Simulation summary

Formula & Symmetry & System & measured & Theory & Result \\
\hline
In2AlP3 & C2/m & +1.5% biaxial strain in the (001) plane & - & DFT (r2SCAN) & reflectance at 589 nm 50.74 %; real part of the complex refractive index at 589 nm 4.001; extinction coefficient k at 589 nm 2.735; real part of the complex refractive index at 193 nm 1.092; extinction coefficient k at 193 nm 2.450 \\
Pt4Ag3Sn & I4/mmm & +2.4% equibiaxial strain in (110), other strain components zero & - & DFT (PBEsol) & reflectance at 589 nm 57.21 %; real part of the complex refractive index at 589 nm 2.671; extinction coefficient k at 589 nm 3.390; real part of the complex refractive index at 193 nm 1.515; extinction coefficient k at 193 nm 1.683 \\
BeHg3Se2Te2 & Pmm2 & - & - & rSCAN & reflectance at 589 nm 32.16 %; real part of the complex refractive index at 589 nm 3.361; extinction coefficient k at 589 nm 0.893; real part of the complex refractive index at 193 nm 1.823; extinction coefficient k at 193 nm 1.925 \\
AuCu2AsSe4 & P-42m & - & - & DFT (PBEsol) & reflectance at 589 nm 48.63 %; real part of the complex refractive index at 589 nm 2.972; extinction coefficient k at 589 nm 2.714; real part of the complex refractive index at 193 nm 1.629; extinction coefficient k at 193 nm 2.069 \\
MgAu2SiS2TeSe & Cc & - & - & DFT (PBEsol) & reflectance at 589 nm 25.71 %; real part of the complex refractive index at 589 nm 2.715; extinction coefficient k at 589 nm 0.904; real part of the complex refractive index at 193 nm 1.618; extinction coefficient k at 193 nm 2.011 \\
Zr2TiPd2Ni2As4 & Pm & -1.5% biaxial strain parallel to (001) & - & DFT (PBEsol) & reflectance at 589 nm 53.45 %; real part of the complex refractive index at 589 nm 3.410; extinction coefficient k at 589 nm 3.139; real part of the complex refractive index at 193 nm 1.878; extinction coefficient k at 193 nm 2.176 \\
Re2Ir3Zn & P4/mmm & - & - & HLE17 & reflectance at 589 nm 67.97 %; real part of the complex refractive index at 589 nm 4.041; extinction coefficient k at 589 nm 5.005; real part of the complex refractive index at 193 nm 1.106; extinction coefficient k at 193 nm 2.383 \\
TaRu & P4/mmm & +1% biaxial strain in the (100) plane & - & DFT (PBEsol) & reflectance at 589 nm 51.44 %; real part of the complex refractive index at 589 nm 4.013; extinction coefficient k at 589 nm 2.816; real part of the complex refractive index at 193 nm 1.217 \\
Ga5H9 & I4mm & at 1 GPa & - & G0W0+BSE & reflectance at 589 nm 14.57 %; real part of the complex refractive index at 589 nm 2.235 \\
Sc5GeS4 & I4/m & - & - & DFT (r2SCAN) & reflectance at 589 nm 29.43 %; real part of the complex refractive index at 589 nm 2.384; extinction coefficient k at 589 nm 1.436; real part of the complex refractive index at 193 nm 2.054; extinction coefficient k at 193 nm 1.666 \\
ZnPbHg6Se8 & Pm & - & - & DFT (PBEsol) & reflectance at 589 nm 31.41 %; real part of the complex refractive index at 589 nm 3.286; extinction coefficient k at 589 nm 0.890; real part of the complex refractive index at 193 nm 1.833; extinction coefficient k at 193 nm 1.953 \\
Ti2Zr2O & P4/mmm & -0.8% biaxial strain parallel to (110) & - & DFT (PBEsol) & reflectance at 589 nm 61.55 %; real part of the complex refractive index at 589 nm 3.225; extinction coefficient k at 589 nm 3.962; real part of the complex refractive index at 193 nm 1.079; extinction coefficient k at 193 nm 1.856 \\
Al4N3P & R3m & with the lattice vectors of Ga4N3P & - & DFT (PBEsol) & reflectance at 589 nm 15.06 %; real part of the complex refractive index at 589 nm 2.248; extinction coefficient k at 589 nm 0.192; real part of the complex refractive index at 193 nm 2.112; extinction coefficient k at 193 nm 2.254 \\
V4AlGa & Cmmm & - & - & LAK & reflectance at 589 nm 50.63 %; real part of the complex refractive index at 589 nm 3.929; extinction coefficient k at 589 nm 2.746; real part of the complex refractive index at 193 nm 1.793; extinction coefficient k at 193 nm 2.238 \\
Hf2VSi2 & P4/mbm & - & - & SCAN & reflectance at 589 nm 51.01 %; real part of the complex refractive index at 589 nm 3.333; extinction coefficient k at 589 nm 2.905; real part of the complex refractive index at 193 nm 2.253; extinction coefficient k at 193 nm 2.373 \\
Ga2Al4N5P & P3m1 & - & - & DFT (PBEsol) & reflectance at 589 nm 14.60 %; real part of the complex refractive index at 589 nm 2.226; extinction coefficient k at 589 nm 0.139; real part of the complex refractive index at 193 nm 2.441; extinction coefficient k at 193 nm 1.518 \\
FePt2Ni3 & Pmmm & at 4 GPa & - & DFT (r2SCAN) & reflectance at 589 nm 68.48 %; real part of the complex refractive index at 589 nm 2.712; extinction coefficient k at 589 nm 4.543; real part of the complex refractive index at 193 nm 1.220; extinction coefficient k at 193 nm 1.642 \\
SnCd3SSe3 & I4mm & - & - & DFT (PBEsol) & reflectance at 589 nm 39.20 %; real part of the complex refractive index at 589 nm 3.298; extinction coefficient k at 589 nm 1.796; real part of the complex refractive index at 193 nm 1.186; extinction coefficient k at 193 nm 1.810 \\
TiPt3 & Pmmn & - & - & DFT (r2SCAN) & reflectance at 589 nm 56.61 %; extinction coefficient k at 589 nm 3.211; extinction coefficient k at 193 nm 2.073 \\
Sn5S2SeTe2 & I4mm & - & - & mTASK & reflectance at 589 nm 53.18 %; real part of the complex refractive index at 589 nm 4.706; extinction coefficient k at 589 nm 2.765; real part of the complex refractive index at 193 nm 1.041; extinction coefficient k at 193 nm 1.782 \\
MnNiZn4Cd2 & P4/mmm & - & - & DFT (PBEsol) & reflectance at 589 nm 59.50 %; real part of the complex refractive index at 589 nm 2.938; extinction coefficient k at 589 nm 3.676; real part of the complex refractive index at 193 nm 0.668; extinction coefficient k at 193 nm 2.029 \\
MnPt2Ni3 & Pmmm & at 4 GPa & - & DFT (r2SCAN) & reflectance at 589 nm 64.84 %; real part of the complex refractive index at 589 nm 2.819; extinction coefficient k at 589 nm 4.181; real part of the complex refractive index at 193 nm 1.232; extinction coefficient k at 193 nm 1.797 \\
Pt4Cu2InGa & I4/mmm & - & - & DFT (PBEsol) & reflectance at 589 nm 58.87 %; real part of the complex refractive index at 589 nm 2.720; extinction coefficient k at 589 nm 3.551; extinction coefficient k at 193 nm 1.940 \\
A7 P & - & - & P (isometric (colorless or yellow), I-43m): refractive index 2.117 (at 589 nm) & rev-vdW-DF2 & reflectance at 589 nm 60.77 %; real part of the complex refractive index at 589 nm 4.545; extinction coefficient k at 589 nm 3.950; real part of the complex refractive index at 193 nm 1.024; extinction coefficient k at 193 nm 3.048 \\